Calculated properties

Formula, Space group, System, Functional, Remark, Result
Na₃Th(PO₄)(P₂O₇), No. 2, "(001) surface, terminated by half a layer of O, with Na beneath", r²SCAN, -, surface energy γ 0.4 J m⁻²
CoNi₇Si₈, No. 2, "(011̄) surface, Ni-terminated, with Si, Ni, Si, Si and Ni beneath", r²SCAN, -, out-of-plane displacement of outer nickel atoms (positive away from the slab centre) -0.12 Å
Heusler Ni₂MnSb, No. 225, "(110) surface, Ni₂MnSb-terminated, with Ni₂MnSb beneath", r²SCAN, -, out-of-plane displacement of outer manganese atoms (positive away from the slab centre) 0.04 Å; out-of-plane displacement of outer antimony atoms (positive away from the slab centre) 0.22 Å; out-of-plane displacement of outer nickel atoms (positive away from the slab centre) -0.21 Å
ordered In₀.₅Al₀.₅P, No. 115, "(112) surface, P-terminated, with InAl beneath, from the bulk band edges", r²SCAN, -, valence band maximum below the vacuum level 5.6 eV
GaCr(BO₃)₂, No. 148, "(112̄0) surface, O-terminated, with 2 O beneath", r²SCAN+U, -, computed surface bandgap Eg 2.33 eV
Zn4P6N12S, I-43m, "C on N's site, in equilibrium with the phases into which the crystal would decompose", r²SCAN with HSE06 band edges, -, energy of formation for net charge +1 with the electron chemical potential at the VBM 1.81 eV; energy of formation for net charge 0 with the electron chemical potential at the VBM 2.34 eV; energy of formation for net charge -1 with the electron chemical potential at the VBM 4.85 eV
Ba₃Sr₄O₇, No. 71, "La substituting for Sr (La_{Sr}), 4i site at (0, 0, 0.43)", HSE, -, transition level ε(0/+) measured from the VBM 3.86 eV; transition level ε(0/+) measured down from the CBM 0.00 eV
α-zinc diphosphide, No. 96, "C substituting for P (C_{P}), 8b (0.01 0.02 0.37), allowed μi giving the lowest defect E_form", r²SCAN with HSE06 band edges, -, defect formation enthalpy with the Fermi energy at midgap 1.99 eV
CH₅B₉Br₅Cs, No. 129, "(001) surface, terminated by half a layer of Cs, with Br beneath, from the bulk band edges", HSE, -, valence band maximum below the vacuum level 5.7 eV
B4 zinc(II) oxide, -, Cl–Sn complex (Cl_{O}–Sn_{Zn}), HSE, -, metastable transition level ε(2+/3+) measured from the VBM 2.14 eV; metastable transition level ε(2+/3+) measured down from the CBM 0.39 eV; metastable transition level ε(+/2+) measured from the VBM 1.90 eV; metastable transition level ε(+/2+) measured down from the CBM 0.63 eV
NaTcCl₅, No. 15, -, r²SCAN+rVV10, -, E_f -1.3 eV atom⁻¹
ordered Sr₀.₈Ca₀.₂O, No. 87, Pm substituting for Ca (Pm_{Ca}), r²SCAN with HSE06 band edges, further charges may be stable; 4f levels left out, transition level ε(0/+) measured from the VBM 4.87 eV; transition level ε(0/+) measured down from the CBM 0.02 eV